Calculated properties

According to rev-vdW-DF2, an ordered monolayer of the thiol C12H10S (R-SH → RS* + H*, R = biphenyl-4-yl, H* on a surface anion) on unpassivated (110) face of rutile-structured SnO2 (3.11 molecules per nm², 2 per cell) (remark: this kind of calculation missed its lab check; sensitive to the slab's thickness) has a monolayer height, measured from the uncoated surface's highest atom to the molecules' highest atom with H omitted of 7.0 Å.